Calculated properties

FeBrCl2 in No. 15 / r2SCAN+U+rVV10 / net magnetization 0.00 μB/atom
LaTa4O12 in Im-3m / r²SCAN (remark: the magnetic order is undecided) / net magnetization 0.06 μB/atom
potassium barium orthophosphate in No. 62 / r²SCAN / net magnetization 0.00 μB/atom
Ba5Si8O21 in No. 9 / r²SCAN / net magnetization 0.00 μB/atom
InTe in P63/mmc / optB86b-vdW / net magnetization 0.00 μB/atom
AgZnInSe3 in No. 20 / r2SCAN+rVV10 / net magnetization 0.00 μB/atom
Fe2Co3Ge in No. 164 / r²SCAN / net magnetization 1.82 μB/atom
Na6WP4 in No. 186 / r²SCAN / net magnetization 0.00 μB/atom
Cd4BeTe5 in I-4 / HSE / net magnetization 0.00 μB/atom
BiNiIO6 in No. 149 / r2SCAN+U / net magnetization 0.00 μB/atom
Ca2Zn5Ge in No. 11 / r²SCAN / net magnetization 0.00 μB/atom
Sc5Ga2Bi2 in No. 64 / r2SCAN+rVV10 (remark: the magnetic order is undecided) / net magnetization 0.10 μB/atom
Re2N in No. 194 / r²SCAN / net magnetization 0.00 μB/atom
CaCoSiN in No. 129 / r²SCAN / net magnetization 0.00 μB/atom
CrO(PO4) in No. 62 / r2SCAN+rVV10 / net magnetization 0.00 μB/atom
CeRu2Si2 in I4/mmm / r2SCAN+rVV10 / net magnetization 0.19 μB/atom